Calculated properties

wurtzite AlN in P6₃mc, Sn_Al defect, charge -1, atom: Al with 5 N at 1.95 to 2.04 Å, 4.7 Å from the defect by PBEsol ΔSCF on r²SCAN geometries (remark: such values missed their lab check, which had only other elements) → core-level Al 2p binding-energy shift (relative to the perfect crystal) -0.70 eV
amorphous Al2O3 on bixbyite In2O3(001), Al atom (bonded to 6 O at 1.78 to 2.26 Å; 5.7 Å into the amorphous Al2O3 from the interface) in a stack by r²SCAN ΔSCF on HSE06 geometries (remark: atoms' shifts narrowly missed their lab check; one small model of the interface; the frozen core made Al's shifts 12% off in test molecules) → core-level Al 2p binding-energy shift (relative to the mean line inside the amorphous Al2O3) -0.52 eV
HfZrO₄ in Pc, Al_Zr-Al_Zr associate, polar orthorhombic phase, Hf and Zr in alternate (001) planes, charge -2, atom: Al with 6 O at 1.90 to 2.15 Å, part of the defect by r²SCAN ΔSCF (remark: such values missed their lab check, which had only other elements) → core-level Al 2p binding-energy shift (relative to Al on Hf's site at charge -1) -0.22 eV, initial-state part of the Al 2p shift (relative to Al on Hf's site at charge -1) -0.25 eV, final-state (screening) part of the Al 2p shift (relative to Al on Hf's site at charge -1) 0.03 eV
beta-Ga₂O₃, F_O-Al_Ga associate, charge +1, on the Ga site with 6 O at 1.94 to 2.07 Å and the O site with 3 Ga at 1.84 to 1.94 Å, atom: Al with 5 O at 1.85 to 1.98 Å and 1 F at 2.02 Å, part of the defect by HSE06 ΔSCF on r²SCAN geometries (remark: such values missed their lab check, which had only other elements) → core-level Al 2p binding-energy shift (relative to Al on Ga's site at charge 0) 0.80 eV